Computed values

HSE06 gives Zr2CrFe3 in R-3m (remark: not the ground state) a D(E) averaged from about 0.2 eV below to about 0.2 eV above EF of 0.457 states/eV per atom, an electron spin polarization in an energy window around EF of -5.19 % and a largest atomic spin magnetic moment of 3.352 μB.

HSE06 gives CdSnZn2Te4 in C2/m a D(E) averaged from about 0.2 eV below to about 0.2 eV above EF of 0.117 states/eV per atom, a Hill-averaged shear modulus GH of 25.75 GPa, a polycrystalline Young's modulus (Hill) of 66.72 GPa, an isotropic Poisson ratio (VRH) of 0.296, a longitudinal sound velocity vl (polycrystalline) of 3.605 km/s and a polycrystalline transverse sound velocity of 1.942 km/s.